formula	space group	case	functional	remark	result
HfZrV$_2$Sn$_2$	Cmcm, orthorhombic	-	PBEsol+DMFT	-	largest lasting moment of a d shell in the paramagnet 0.411 μB; largest instantaneous moment of a d shell 1.976 μB; mass enhancement of the quasiparticles 1.338
MnP-type NiSi	-	+2% uniaxial deformation along [100]	PBEsol+DMFT	-	largest lasting moment of a d shell in the paramagnet 0.011 μB; largest instantaneous moment of a d shell 0.974 μB; mass enhancement of the quasiparticles 1.108
BaCaTi$_2$O$_6$	R3, rhombohedral	-	PBEsol+DMFT	-	largest lasting moment of a d shell in the paramagnet 0.023 μB; largest instantaneous moment of a d shell 1.174 μB
VMo	Pm$\bar{3}$m, cubic	-	PBEsol+DMFT	-	largest lasting moment of a d shell in the paramagnet 0.135 μB; largest instantaneous moment of a d shell 1.808 μB; mass enhancement of the quasiparticles 1.156
Mn3N	P6322	-	PBEsol+DMFT	not the ground state	largest lasting moment of a d shell in the paramagnet 1.177 μB; largest instantaneous moment of a d shell 2.326 μB; mass enhancement of the quasiparticles 2.690
TiCoGe	P$\bar{6}$m2, hexagonal	-	PBEsol+DMFT	-	largest lasting moment of a d shell in the paramagnet 0.283 μB; largest instantaneous moment of a d shell 1.630 μB; mass enhancement of the quasiparticles 1.445
W$_3$MoS$_4$Te$_4$	P3m1, trigonal	(0001) in-plane biaxial strain of -3%	PBEsol+DMFT	-	largest lasting moment of a d shell in the paramagnet 0.073 μB; largest instantaneous moment of a d shell 1.753 μB
Ni$_3$SnN	Pm$\bar{3}$m, cubic	-	PBEsol+DMFT	-	largest lasting moment of a d shell in the paramagnet 0.076 μB; largest instantaneous moment of a d shell 1.017 μB; mass enhancement of the quasiparticles 1.306
LaCoAl$_5$	P4/mmm, tetragonal	-	PBEsol+DMFT	-	largest lasting moment of a d shell in the paramagnet 0.071 μB; largest instantaneous moment of a d shell 1.336 μB; mass enhancement of the quasiparticles 1.094
VSe	P$\bar{6}$m2, hexagonal	lattice fixed to that of TiSe	PBEsol+DMFT	-	largest lasting moment of a d shell in the paramagnet 1.332 μB; largest instantaneous moment of a d shell 2.355 μB; mass enhancement of the quasiparticles 2.293
MgVO$_3$	Cmcm, orthorhombic	-2% uniaxial deformation along [001]	PBEsol+DMFT	-	largest lasting moment of a d shell in the paramagnet 1.008 μB; largest instantaneous moment of a d shell 1.583 μB
YRuAl	P$\bar{6}$2m, hexagonal	-	PBEsol+DMFT	-	largest lasting moment of a d shell in the paramagnet 0.061 μB; largest instantaneous moment of a d shell 1.442 μB; mass enhancement of the quasiparticles 1.075
Nb2RuNi	P4/mmm	-	PBEsol+DMFT	-	largest lasting moment of a d shell in the paramagnet 0.111 μB; largest instantaneous moment of a d shell 1.734 μB; mass enhancement of the quasiparticles 1.210
rhombohedral MoS$_2$	-	-	PBEsol+DMFT	-	largest lasting moment of a d shell in the paramagnet 0.064 μB; largest instantaneous moment of a d shell 1.727 μB
BaMn$_2$P$_2$O	P4/mmm, tetragonal	-	PBEsol+DMFT	-	largest lasting moment of a d shell in the paramagnet 3.204 μB; largest instantaneous moment of a d shell 3.448 μB
L12-ordered Fe$_3$Pt	-	(110) biaxial strain, ε$_∥$ = +2.4%, ε$_⊥$ = 0	PBEsol+DMFT	-	largest lasting moment of a d shell in the paramagnet 2.507 μB; largest instantaneous moment of a d shell 2.769 μB
Ti$_2$TaAl$_3$	P2/m, monoclinic	-	PBEsol+DMFT	-	largest lasting moment of a d shell in the paramagnet 0.215 μB; largest instantaneous moment of a d shell 1.639 μB; mass enhancement of the quasiparticles 1.185
TiTeSe2S2	P-1	-	PBEsol+DMFT	-	largest lasting moment of a d shell in the paramagnet 0.083 μB; largest instantaneous moment of a d shell 1.464 μB; mass enhancement of the quasiparticles 1.130
YNi	Cmcm, orthorhombic	-	PBEsol+DMFT	-	largest lasting moment of a d shell in the paramagnet 0.042 μB; largest instantaneous moment of a d shell 0.996 μB; mass enhancement of the quasiparticles 1.118
MgNbVO2F8	Cm	-	PBEsol+DMFT	-	largest lasting moment of a d shell in the paramagnet 0.047 μB; largest instantaneous moment of a d shell 1.370 μB
TiRuNiAl	F-43m	on the lattice of TiFeNiAl	PBEsol+DMFT	-	largest lasting moment of a d shell in the paramagnet 0.111 μB; largest instantaneous moment of a d shell 1.555 μB; mass enhancement of the quasiparticles 1.228
Mg$_3$Ti$_2$	R$\bar{3}$m, rhombohedral	-	PBEsol+DMFT	-	largest lasting moment of a d shell in the paramagnet 0.186 μB; largest instantaneous moment of a d shell 1.720 μB; mass enhancement of the quasiparticles 1.180
ZrIrCoAl	F$\bar{4}$3m, cubic	(001) biaxial strain, ε$_∥$ = +2.4%, ε$_⊥$ = 0	PBEsol+DMFT	-	largest lasting moment of a d shell in the paramagnet 0.834 μB; largest instantaneous moment of a d shell 1.570 μB; mass enhancement of the quasiparticles 2.632
TaNiCu4	F-43m	on the lattice of TaPtCu4	PBEsol+DMFT	-	largest lasting moment of a d shell in the paramagnet 0.073 μB; largest instantaneous moment of a d shell 1.025 μB; mass enhancement of the quasiparticles 1.095
Ti$_2$InC MAX phase	-	-0.75% uniaxial deformation along [0001]	PBEsol+DMFT	-	largest lasting moment of a d shell in the paramagnet 0.035 μB; largest instantaneous moment of a d shell 1.559 μB; mass enhancement of the quasiparticles 1.113
SrNi2Ge2	I4/mmm	-	PBEsol+DMFT	-	largest lasting moment of a d shell in the paramagnet 0.071 μB; largest instantaneous moment of a d shell 0.982 μB; mass enhancement of the quasiparticles 1.215
BaCrF6	R-3m	-	PBEsol+DMFT	-	largest lasting moment of a d shell in the paramagnet 1.965 μB; largest instantaneous moment of a d shell 2.208 μB
Mo$_3$N$_2$	R$\bar{3}$m, rhombohedral	-	PBEsol+DMFT	-	largest lasting moment of a d shell in the paramagnet 0.095 μB; largest instantaneous moment of a d shell 1.732 μB; mass enhancement of the quasiparticles 1.123
NbVN$_2$	Pmm2, orthorhombic	2:2 superlattice	PBEsol+DMFT	-	largest lasting moment of a d shell in the paramagnet 0.075 μB; largest instantaneous moment of a d shell 1.677 μB; mass enhancement of the quasiparticles 1.150
YLu$_3$Co$_4$C$_4$	I$\bar{4}$2m, tetragonal	-	PBEsol+DMFT	-	largest lasting moment of a d shell in the paramagnet 0.615 μB; largest instantaneous moment of a d shell 1.534 μB; mass enhancement of the quasiparticles 2.062
PtPdAgGa	P4mm, tetragonal	-	PBEsol+DMFT	-	largest lasting moment of a d shell in the paramagnet 0.012 μB; largest instantaneous moment of a d shell 0.674 μB; mass enhancement of the quasiparticles 1.007
NbIrZn	P$\bar{6}$m2, hexagonal	-	PBEsol+DMFT	-	largest lasting moment of a d shell in the paramagnet 0.116 μB; largest instantaneous moment of a d shell 1.753 μB; mass enhancement of the quasiparticles 1.071